Simulation summary

single Cr atom adsorbed at a close-packed step of Pt(100) | transition-state theory on r2SCAN+rVV10 (remark: this method missed its lab check on barriers) | periphery-diffusion hopping rate per path along the foot of the step at 25 °C: 1100 s⁻¹ | periphery-diffusion hopping rate per path along the foot of the step at 100 °C: 94000 s⁻¹ | periphery-diffusion hopping rate per path along the foot of the step at 250 °C: 1.6e+07 s⁻¹ | periphery-diffusion hopping rate per path along the foot of the step at 400 °C: 2.7e+08 s⁻¹